Simulation summary

Crystal  Symmetry  Theory  Formation energy referenced to the C2 phases of Sn₂S₃Se and Ge₂S₃Se [meV per atom]
ordered Sn₀.₂₅Ge₀.₇₅S₁.₅Se₀.₅  P1  r²SCAN+D3(BJ)  0.592